Calculated properties

| Formula | Symmetry | Case | Method | Lowest zone-center optical phonon frequency (negative if imaginary) [cm⁻¹] |
|---|---|---|---|---|
| CsK2InCl4 | P2/m | on the lattice of RbK2InCl4 | DFT-HSE06 | 19.60 |